Computed values

compound; space group; case; method; remark; result
ordered Ti₀.₅Zr₀.₅O₂; Pc; -; DFT (r2SCAN); doubtful; harmonic mean of the directional hole effective masses 2.843 m0
TiSiO4; F-43m; -; BLYP; doubtful; harmonic mean of the directional hole effective masses 1.664 m0
Mg2SnGeO6; R3; +1.6% uniaxial strain along [1-100], other dimensions held; DFT-PBEsol; doubtful; harmonic mean of the directional hole effective masses 1.931 m0
InAlO3; R-3c; -; DFT-PBEsol; -; "harmonic mean of the directional hole effective masses 1.959 m0; Hill-averaged shear modulus GH 76.41 GPa; E_VRH 202.9 GPa; elastic constant C13 95.46 GPa; elastic constant C33 304.4 GPa"